First-principles data

crystal, system, method, remark, isotropic ¹³C hyperfine coupling a [MHz], axial ¹³C hyperfine coupling b (A∥ = a + 2b) [MHz]
4H-SiC, "complex of an As substitutional on Si and a Si vacancy, 4H polytype, charge -1, spin 1, on the quasi-cubic site of Si and the quasi-cubic site of Si, about C1 symmetry, nucleus: C with 3 Si at 1.83 to 1.84 Å, with the most spin", r2SCAN on HSE06 geometries, in a test radical the isotropic part was over 25% off the all-electron value, 82.1, 29.5